Simulation summary

r²SCAN gives Rh4Zn (space group I4/m) an electrons per atom (filled shells, Rh 4d) of 8.3, a band centre from the Fermi level (filled shells, Rh 4d) of -2.85 eV, an electrons per atom (filled shells, Zn 3d) of 10 and a band centre from the Fermi level (filled shells, Zn 3d) of -7.12 eV.
r²SCAN gives Y2Ni3PdAs4 (space group P-4m2) an electrons per atom (filled shells, Y 4d) of 2.2, an electrons per atom (filled shells, Ni 3d) of 8.9, a band centre from the Fermi level (filled shells, Ni 3d) of -2.34 eV, an electrons per atom (filled shells, Pd 4d) of 9.1, a band centre from the Fermi level (filled shells, Pd 4d) of -3.85 eV and an electrons per atom (filled shells, As 4s) of 1.6.
r²SCAN gives tetragonal PrFeGe₃ (space group I4mm) an electrons per atom (filled shells, Pr 5d) of 2.3, a band centre from the Fermi level (filled shells, Pr 5d) of -2.97 eV, an electrons per atom (filled shells, Fe 3d) of 7.0, a band centre from the Fermi level (filled shells, Fe 3d) of -2.09 eV, an electrons per atom (filled shells, Ge 4s) of 1.5 and a band centre from the Fermi level (filled shells, Ge 4s) of -8.52 eV.
r²SCAN gives SrAu6Ge2 (space group C2/m) an electrons per atom (filled shells, Au 5d) of 9.7, a band centre from the Fermi level (filled shells, Au 5d) of -4.50 eV, an electrons per atom (filled shells, Ge 4s) of 1.6, a band centre from the Fermi level (filled shells, Ge 4s) of -8.65 eV, an electrons per atom (filled shells, Ge 4p) of 2.9 and a band centre from the Fermi level (filled shells, Ge 4p) of -4.03 eV.
r²SCAN predicts that Pd2AuAl2 (space group Cmc21) has an electrons per atom (filled shells, Pd 4d) of 9.4, a band centre from the Fermi level (filled shells, Pd 4d) of -3.55 eV, an electrons per atom (filled shells, Au 5d) of 9.6, a band centre from the Fermi level (filled shells, Au 5d) of -5.60 eV, an electrons per atom (filled shells, Al 3p) of 2.2 and a band centre from the Fermi level (filled shells, Al 3p) of -4.12 eV.
r2SCAN+rVV10 gives cubic ordered In₂.₅Ga₀.₅Cl₄ (space group F4̄3m) an electrons per atom (filled shells, In 5s) of 1.9, a band centre from the valence band top (filled shells, In 5s) of -2.06 eV, an electrons per atom (filled shells, In 5p) of 0.8, an electrons per atom (filled shells, Ga 4s) of 0.9, a band centre from the valence band top (filled shells, Ga 4s) of -9.44 eV and an electrons per atom (filled shells, Ga 4p) of 1.5.
r2SCAN+U predicts that hexagonal RbFe(HPO₃)₂ (space group P6₃mc) has an electrons per atom (filled shells, Rb 4p) of 6.0, a band centre from the valence band top (filled shells, Rb 4p) of -8.53 eV, an electrons per atom (filled shells, Fe 3d) of 5.6, a band centre from the valence band top (filled shells, Fe 3d) of -5.92 eV, an electrons per atom (filled shells, H 1s) of 1.1 and a band centre from the valence band top (filled shells, H 1s) of -3.96 eV.
r²SCAN gives orthorhombic Cu₂ZnSiSe₂S₂ (space group Fmm2) an electrons per atom (filled shells, Cu 3d) of 9.8, a band centre from the valence band top (filled shells, Cu 3d) of -1.91 eV, an electrons per atom (filled shells, Zn 3d) of 10, a band centre from the valence band top (filled shells, Zn 3d) of -7.54 eV, an electrons per atom (filled shells, Si 3p) of 2.2 and an electrons per atom (filled shells, Se 4p) of 4.8.
r²SCAN predicts that tetragonal Ba₂Ag₃Ga₅ (space group P4̄m2) has an electrons per atom (filled shells, Ga 4p) of 2.4 and a band centre from the Fermi level (filled shells, Ga 4p) of -2.76 eV.
r2SCAN+U gives trigonal SrNpVO₆ (space group P312) an electrons per atom (filled shells, Np 6d) of 1.6, a band centre from the valence band top (filled shells, Np 6d) of -4.80 eV, an electrons per atom (filled shells, Np 5f) of 3.6, a band centre from the valence band top (filled shells, Np 5f) of -2.59 eV, an electrons per atom (filled shells, V 3d) of 2.9 and a band centre from the valence band top (filled shells, V 3d) of -3.71 eV.
r²SCAN predicts that trigonal Nb₃VC₂As₂ (space group P3m1) has an electrons per atom (filled shells, Nb 4d) of 4.1, a band centre from the Fermi level (filled shells, Nb 4d) of -3.79 eV, an electrons per atom (filled shells, V 3d) of 3.9, a band centre from the Fermi level (filled shells, V 3d) of -2.81 eV, an electrons per atom (filled shells, C 2p) of 3.2 and a band centre from the Fermi level (filled shells, C 2p) of -4.66 eV.
r²SCAN gives trigonal LaScGa₂Al₂ (space group P3̄m1) an electrons per atom (filled shells, Ga 4s) of 1.0, a band centre from the Fermi level (filled shells, Ga 4s) of -7.19 eV, an electrons per atom (filled shells, Ga 4p) of 2.3, a band centre from the Fermi level (filled shells, Ga 4p) of -3.06 eV, an electrons per atom (filled shells, Al 3p) of 2.1 and a band centre from the Fermi level (filled shells, Al 3p) of -3.34 eV.
r2SCAN+rVV10 gives monoclinic Ba₆Pt₂PI₃ (space group C2/m) an electrons per atom (filled shells, I 5p) of 5.7 and a band centre from the Fermi level (filled shells, I 5p) of -4.97 eV.
r2SCAN+rVV10 predicts that trigonal AsSe (space group P3̄m1) has an electrons per atom (filled shells, As 4s) of 1.9, a band centre from the Fermi level (filled shells, As 4s) of -11.05 eV, an electrons per atom (filled shells, As 4p) of 2.9, an electrons per atom (filled shells, Se 4p) of 4.3 and a band centre from the Fermi level (filled shells, Se 4p) of -3.74 eV.
r²SCAN gives ErPdZn (space group P-62m) an electrons per atom (filled shells, Er 5d) of 2.2, a band centre from the Fermi level (filled shells, Er 5d) of -2.51 eV, an electrons per atom (filled shells, Pd 4d) of 9.4, a band centre from the Fermi level (filled shells, Pd 4d) of -3.64 eV, an electrons per atom (filled shells, Zn 3d) of 10 and a band centre from the Fermi level (filled shells, Zn 3d) of -7.33 eV.
r²SCAN gives monoclinic La₂RuAgIn (space group P2₁/m) an electrons per atom (filled shells, Ag 4d) of 9.7, a band centre from the Fermi level (filled shells, Ag 4d) of -5.08 eV, an electrons per atom (filled shells, In 5s) of 1.2, a band centre from the Fermi level (filled shells, In 5s) of -5.62 eV, an electrons per atom (filled shells, In 5p) of 2.1 and a band centre from the Fermi level (filled shells, In 5p) of -2.42 eV.